{"compound": "amorphous HfO2 with 6.7 OH per nm²", "system": "W atom (in Cl5W; bonded to 5 Cl, and to O of the surface) of reacted WCl6 (split into Cl5W (on Hf and O) and Cl (on Hf)), coverage 0.84 per nm²", "method": "r2SCAN ΔSCF on r2SCAN+rVV10 geometries", "remark": "not checked against measurements; one small patch, and a learned potential made the glass; other products may be lower; less sure for a transition metal in a compound", "initial-state contribution to the W 4f7/2 core-level shift relative to W bonded to 6 Cl in gas-phase WCl6 [eV]": -1.28}